Computed values

- TiPdAs (P-62m): r²SCAN formation energy from the elements -0.79 eV per atom
- defect chalcopyrite Hg2SnSe4 (I-4): HSE06 formation energy from the elements -0.35 eV per atom